Formula  Theory  d_min(Pt–Si), adsorbate Pt to surface Si [Å]  d_min(Pt_ads-Pt_surf) [Å]  d_min(C–Si), adsorbate C to surface Si [Å]  Maximum Pt-C bond length within the adsorbate [Å]  Maximum C-C bond length within the adsorbate [Å]
Pt(CH2CHCH2)2 adsorbed on Si-terminated PtSi(011) (axes b < a < c)  rev-vdW-DF2  2.38  2.89  1.90  2.38  1.50